Sc2MgTi in P4/mmm, (100) slab, terminated by Mg (out of MgTi) over 2 Sc by r2SCAN → WF 3.7 eV